Task: estimate the HSE06+BSE result for SrCaZr2O6 (Pmn21).
Answer: binding energy of the lowest direct exciton 0.681 eV, energy of the lowest bright exciton 4.957 eV and refractive index at 589 nm with excitons 2.097

Q: What does HSE06+BSE give for AlI2Br (C2/m)?
A: The binding energy of the lowest direct exciton is 1.339 eV, the energy of the lowest bright exciton is 3.199 eV and the refractive index at 589 nm with excitons is 2.009.

Task: estimate the HSE06+BSE result for ditantalum pentoxide (Ta2O5) (C2/m).
Answer: binding energy of the lowest direct exciton 0.922 eV, energy of the lowest bright exciton 3.956 eV, onset of strong absorption (10 per μm) 3.819 eV, reflectance at 589 nm 11.48 % and refractive index at 589 nm 2.025
As measured, Ta2O5 (phase not stated) has a refractive index of 2.28 (at 400 nm).

Task: estimate the HSE06+BSE result for krypton (Kr) (Fm-3m).
Answer: binding energy of the lowest direct exciton 2.064 eV, energy of the lowest bright exciton 6.580 eV and refractive index at 589 nm with excitons 1.471
Experiment gives Kr (solid, Fm-3m) an exciton binding energy of 1.5 eV (single crystal, n=1 Frenkel exciton) and a refractive index of 1.367 (at 589 nm, 67 K).

Task: estimate the HSE06+BSE result for Ca2AuO2Cl (R-3m).
Answer: binding energy of the lowest direct exciton 0.713 eV, energy of the lowest bright exciton 3.392 eV and refractive index at 589 nm with excitons 2.229

Q: What does HSE06+BSE give for M'-YTaO4 (P2/c) (+1.2% shear strain between [100] and [010])?
A: The binding energy of the lowest direct exciton is 1.113 eV, the energy of the lowest bright exciton is 5.499 eV and the refractive index at 589 nm with excitons is 2.183.

Q: What does HSE06+BSE give for CH4N2Se (Pmc21)?
A: The binding energy of the lowest direct exciton is 1.250 eV, the energy of the lowest bright exciton is 3.243 eV and the refractive index at 589 nm with excitons is 2.021.

Q: What does HSE06+BSE give for Cs2SiH6 (Fm-3m) (under uniaxial strain of -1% in the [001] direction)?
A: The binding energy of the lowest direct exciton is 0.770 eV and the refractive index at 589 nm with excitons is 1.949.

Task: estimate the G0W0+BSE result for C3H6MoN2O6 (P21/m) (at 4.5 GPa).
Answer: binding energy of the lowest direct exciton 2.043 eV, energy of the lowest bright exciton 2.910 eV and refractive index at 589 nm with excitons 1.849

Task: estimate the HSE06+BSE result for Rb2LiAsF6 (Fm-3m) (under uniaxial strain of -1.2% in the [001] direction).
Answer: binding energy of the lowest direct exciton 1.568 eV, energy of the lowest bright exciton 4.699 eV and refractive index at 589 nm with excitons 1.685

Q: What does HSE06+BSE give for Sc3SbIn2F14 (Imm2)?
A: The binding energy of the lowest direct exciton is 1.010 eV, the energy of the lowest bright exciton is 4.273 eV and the refractive index at 589 nm with excitons is 1.877.

Task: estimate the HSE06+BSE result for Sr2AlNbO6 (Fm-3m) (+3% biaxial strain in the (001) plane).
Answer: binding energy of the lowest direct exciton 0.631 eV and refractive index at 589 nm with excitons 2.185

Q: What does HSE06+BSE give for Ne (P63/mmc) (at 1.5 GPa)?
A: The binding energy of the lowest direct exciton is 3.708 eV, the energy of the lowest bright exciton is 11.37 eV and the refractive index at 589 nm with excitons is 1.185.
In experiments on Ne (solid) at ambient pressure, the exciton binding energy is 4.22 eV (n=1 bulk exciton, J=3/2, gap minus n=1 energy).

Task: estimate the HSE06+BSE result for calcium pyroniobate (Ca2Nb2O7) (C2/m) (+2% biaxial strain in (001), no Poisson relaxation).
Answer: binding energy of the lowest direct exciton 1.728 eV, energy of the lowest bright exciton 4.244 eV and refractive index at 589 nm with excitons 1.968
Measurements on unstrained Ca2Nb2O7 (phase not stated) find a refractive index of 2.17 (single crystal, greatest principal value).

Task: estimate the HSE06+BSE result for LuGaB2O6 (R-3) (+1.5% biaxial strain in the (0001) plane) (remark: doubtful).
Answer: binding energy of the lowest direct exciton 1.380 eV, energy of the lowest bright exciton 5.736 eV and refractive index at 589 nm with excitons 1.924

Q: What does HSE06+BSE give for BaMn2F6 (P-31m)?
A: The binding energy of the lowest direct exciton is 1.655 eV and the refractive index at 589 nm with excitons is 1.470.